At the harmonic transition-state theory on rev-vdW-DF2 level, N2H4* dissociation to NH2NH* and H* on the Rh(111) surface at a Cp precoverage of 1.3 nm⁻² (slab area 1.57 × 10⁻¹⁴ cm² per cell) (remark: this method missed its lab check on clean surfaces' barriers; any barrier to entering the layer is left out) shows a log10 of the reaction probability per collision from the gas (300 °C, if the layer doesn't block it) of 0.0.
According to harmonic transition-state theory on rev-vdW-DF2, the reaction Ru(CO)5* → Ru(CO)4* + CO* on Ru(0001) precovered with 7.5 CO per nm² (1.59 nm² cell) (remark: this method missed its lab check on clean surfaces' barriers; the saddle has no imaginary mode on a rigid slab; may be too fast, as any rise to the separated fragments isn't counted) has a log10 of the reaction probability per collision from the gas (300 °C, if the layer doesn't block it) of 0.0.
According to harmonic transition-state theory on RPBE//rev-vdW-DF2, the decomposition of surface-bound CH3OH to surface-bound CH3O and H on Mo(321) with 9.0 coadsorbed CO per nm² (slab area 1.11 × 10⁻¹⁴ cm² per cell) (remark: the layer has a lower arrangement that the search missed; the layer rearranges into a higher form than its reference, and a lower one may exist; the search may have missed a lower arrangement of the layer; any barrier to entering the layer is left out) has a log10 of the reaction probability per collision from the gas (300 °C, if the layer doesn't block it) of -7.8.
According to harmonic transition-state theory on optB88-vdW//rev-vdW-DF2, the reaction N2H4* → 2 NH2* on Ir(211) precovered with 1.6 (MeCp) per nm² (slab area 1.82 × 10⁻¹⁴ cm² per cell) (remark: the same calculation in rev-vdW-DF2 missed its lab check on clean surfaces' barriers; any barrier to entering the layer is left out) has a log10 of the reaction probability per collision from the gas (300 °C, if the layer doesn't block it) of 0.0.